orthorhombic Cr2O6W in Pbcn by r²SCAN+U+rVV10 → band strength A of the most intense infrared absorption 1485 km/mol per formula unit, total IR intensity per unit volume 109.77 km/mol per Å³, ratio of strongest-line to total infrared intensity (I_max/I_tot) 15 %, highest Γ-point phonon frequency without LO–TO splitting 872 cm^-1
Sr2MnSbO6 in I4/m by r²SCAN → band strength A of the most intense infrared absorption 3084 km/mol per formula unit, total IR intensity per unit volume 70.92 km/mol per Å³, ratio of strongest-line to total infrared intensity (I_max/I_tot) 35 %, highest Γ-point phonon frequency without LO–TO splitting 746 cm^-1